DFT results

[r2SCAN+rVV10] isolated slab with 6 metal-atom layers built from bulk P42/nmc ZrO2 in the (110) orientation, 1 adsorbed HCl per face per 26 Å² surface unit cell, indices based on a 3.6 × 3.6 × 5.2 Å unit cell (remark: not checked against measurements): energy of the crystal that it was cut from relative to the bulk monoclinic (P21/c) phase = 60.9 meV per cation
[one-shot HSE06 on r2SCAN+rVV10 orbitals and geometries] free-standing (001) slab of polar orthorhombic (Pca21) Hf0.5Zr0.5O2 with 6 cation layers, H2O coverage of 2 per 26 Å² on each side, polar axis along [001], Hf and Zr on alternating planes, faces identified by the as-cut polarization (remark: not checked against measurements): energy of the crystal that it was cut from relative to the bulk monoclinic (P21/c) phase = 66.7 meV per cation